Calculated properties

| Formula | Symmetry | System | Method | Remark | Work function [eV] |
|---|---|---|---|---|---|
| LaBi2Sb2 | Cmcm | (001) surface, 9.5 Å film | HLE17 | - | 4.6 |
| TiSe₂ | R-3m | free-standing 2D crystal, thickness 1 layer | N12 | doubtful | 5.1 |
| (010)-oriented Pd₅Au surface | C2/m | film thickness 12.4 Å | optB88-vdW | - | 5.0 |
| (110)-oriented YScIrNi surface | F-43m | film thickness 6.9 Å | DFT (PBEsol) | - | 3.6 |
| (100)-oriented Pt₇Ni₄ surface | P-1 | film thickness 13.6 Å | DFT (r2SCAN) | doubtful | 5.1 |
| (100)-oriented Ca₃PdZn₈ surface | C2/m | film thickness 8.7 Å | EV93 | - | 3.0 |
| (001)-oriented V₃SiC surface | Pnma | film thickness 16.7 Å | vdW-DF3-opt2 | - | 4.5 |
| Ru2CuAl3 | Cmmm | (010) surface, 12.5 Å film | vdW-DF-cx | - | 4.7 |
| Ta3Nb4Mn | P4/mmm | (110) surface, 9.1 Å film | DFT (PBEsol) | - | 4.6 |
| ZrNi2Al5 | I4/mmm | (100) surface, 10.0 Å film | DFT (r2SCAN) | - | 4.4 |
| (001)-oriented Ag₃Cu surface | P4/nmm | film thickness 15.3 Å | r2SCAN+SOC | - | 4.1 |
| (11-20)-oriented Nb₄SnC₂P surface | P-6m2 | film thickness 8.1 Å | DFT (PBEsol) | - | 4.0 |
| Sc2TiZn3 | P4/mmm | (110) surface, 4.6 Å film | DFT (PBEsol) | - | 4.0 |
| (001)-oriented MgRuO₄ surface | P2/c | film thickness 10.1 Å | AM05 | - | 5.5 |
| RuIrCo3 | Imm2 | (010) surface, 5.3 Å film | HISS | doubtful | 4.5 |
| (110)-oriented NbRuNiAl surface | F-43m | film thickness 10.7 Å | HISS | - | 4.4 |